Crystal; System; Functional; Remark; Initial-state O 1s core-level shift (CLS) from the mean O binding energy in the defect-free film [eV]; Defect-induced initial-state shift in the O 1s binding energy of the same atom [eV]
low-density a-InGaZnO4 (ρ = 5.24 g/cm³); "O atom (bonded to 2 In and 2 Zn; 2.69 Å from the defect) at interstitial H (charge -1; as H on metal; nearest metals Ga at 1.6 Å, Zn at 1.8 Å, Ga at 3.0 Å, Zn at 3.2 Å and Ga at 3.3 Å)"; r²SCAN; "not checked against measurements; a learned potential made the glass; usually not the lowest form at this charge; without the cell's charged background, about 0.2 eV higher per unit of positive charge; with the core hole its sign may differ"; 0.10; -0.04